Crystal; Symmetry; System; Theory; Remark; Result
V3Mo5N8; P2/m; neutral Mo-site vacancy (site 1 of 4), supercell size: 32 atoms; r²SCAN; -; average DOS within approximately ±0.4 eV of the Fermi level 0.405 states/eV per atom
In2SbSe; C2/m; -; GGA-PBEsol; -; bulk modulus B 59 GPa
Ca3ZnAl3Ge2; P-62m; neutral Al-on-Ge antisite, 27-atom cell; HSE; -; average DOS within approximately ±0.4 eV of the Fermi level 0.242 states/eV per atom
Li6La2Ag7Au; Pm; -; GGA-PBEsol; -; "mass per unit volume 6.983 g/cm3; average nearest-neighbor distance 2.686 Å; cell parameter a 7.788 Å; lattice parameter b 4.497 Å; lattice parameter c 9.011 Å; conventional unit-cell parameter β 106.7 degrees"
Mg2Cd3Se2Te3 (010) surface; Cm; t_film = 6.7 Å; r²SCAN; -; computed E_gap 2.31 eV
ScBiO4 (001) surface; P2/c; t_film = 5.3 Å; HISS; doubtful: it includes the strain energy of another functional's geometry; surface energy per unit area 1.32 J/m²
TiMo2Si6; C222; -; DFT-LDA; -; average DOS within approximately ±0.4 eV of the Fermi level 0.359 states/eV per atom
Rb2ScInCl6; R-3; neutral H in an interstitial position, supercell size: 30 atoms; HSE; -; "computed widest DOS gap near the Fermi level EF 1.846 eV; computed E_LUMO − E_HOMO 1.846 eV; total magnetization of the cell 1 Bohr magnetons"